[RPBE on rescaled r2SCAN geometries] AlNi in Pm-3m, No. 221, point defect S_i, in 1 bar H2S + 1 bar H2, provided no compound precipitates (remark: not checked against measurements): log10 of the equilibrium concentration of dissolved S in atoms per host atom at 100 °C = -57.4, log10 of the equilibrium concentration of dissolved S in atoms per host atom at 400 °C = -32.6, log10 of the equilibrium concentration of dissolved S in atoms per host atom at 800 °C = -21.0
[r²SCAN] IrAl in Pm-3m, interstitial S, under 1 bar each of H2S and H2, if no compound forms (remark: not checked against measurements; the real crystal is probably full of vacancies, unlike this ideal one; the small cell strains the interstitial, raising its energy): log10 of the equilibrium concentration of dissolved S in atoms per host atom at 100 °C = -97.9, log10 of the equilibrium concentration of dissolved S in atoms per host atom at 400 °C = -55.2, log10 of the equilibrium concentration of dissolved S in atoms per host atom at 800 °C = -35.3
[r2SCAN+rVV10 on rescaled r2SCAN geometries] Rh in Fm-3m, interstitial S, under 1 bar each of H2S and H2, if no compound forms (remark: not checked against measurements): log10 of the equilibrium concentration of dissolved S in atoms per host atom at 100 °C = -30.5, log10 of the equilibrium concentration of dissolved S in atoms per host atom at 400 °C = -18.3, log10 of the equilibrium concentration of dissolved S in atoms per host atom at 800 °C = -12.5
[r²SCAN] W in Im-3m, No. 229, one sulfur atom captured by a single vacancy, vacancies in thermal equilibrium, H2S and H2 partial pressures of 1 bar each, neglecting compound formation (remark: not checked against measurements): log10 of the equilibrium concentration of dissolved S in atoms per host atom at 100 °C = -39.6, log10 of the equilibrium concentration of dissolved S in atoms per host atom at 400 °C = -22.5, log10 of the equilibrium concentration of dissolved S in atoms per host atom at 800 °C = -14.4
[r2SCAN+rVV10 on rescaled r2SCAN geometries] Cu in Fm-3m, No. 225, point defect S_i, in 1 bar H2S + 1 bar H2, provided no compound precipitates (remark: not checked against measurements): log10 of the equilibrium concentration of dissolved S in atoms per host atom at 100 °C = -41.4, log10 of the equilibrium concentration of dissolved S in atoms per host atom at 400 °C = -24.0, log10 of the equilibrium concentration of dissolved S in atoms per host atom at 800 °C = -15.8